Computed values

Crystal & Symmetry & Functional & Result & experiment \\
\hline
KInCl2F2 & P4/mmm & r2SCAN shifted to the HSE06 gap & ordinary refractive index at 589 nm 1.55; refractive index n in the crystallographic c direction at λ = 589 nm 1.66 & - \\
LiTl3F4 & Pmn21 & r2SCAN shifted to the HSE06 gap & a-axis refractive index at 589 nm 2.03; refractive index at 589 nm for light polarized along b 2.01; refractive index n in the crystallographic c direction at λ = 589 nm 2.01 & - \\
BiSeBr & Pnma & r2SCAN shifted to the HSE06 gap+SOC & a-axis refractive index at 589 nm 3.43; refractive index at 589 nm for light polarized along b 4.07; refractive index n in the crystallographic c direction at λ = 589 nm 3.68 & - \\
chalcopyrite AgAlS₂ & - & r2SCAN shifted to the HSE06 gap & ordinary refractive index at 589 nm 2.38; refractive index n in the crystallographic c direction at λ = 589 nm 2.31 & refractive index = 2.3 (chalcopyrite) \\
LiGdS2 & R-3m & r2SCAN shifted to the HSE06 gap & ordinary refractive index at 589 nm 2.54; refractive index n in the crystallographic c direction at λ = 589 nm 2.41 & - \\
LiBaMnS₃ (lithium barium manganese sulfide) & P2₁/m & r2SCAN shifted to the HSE06 gap & refractive index at 589 nm for light polarized along b 2.37; refractive index at 589 nm at 47° to the c axis 2.40; refractive index at 589 nm for light polarized at 20° to a 2.78 & - \\
Pb₂ReO₅ (lead rhenium oxide) & P2/c & r2SCAN shifted to the HSE06 gap & n (λ = 589 nm, E nearly ⊥ bc) 1.77; refractive index at 589 nm at 4° to the c axis 2.24; refractive index at 589 nm for light polarized along b 2.65 & - \\
YAgO₂ (yttrium silver oxide) & P6₃/mmc & r2SCAN shifted to the HSE06 gap & ordinary refractive index at 589 nm 2.15; refractive index n in the crystallographic c direction at λ = 589 nm 2.06 & - \\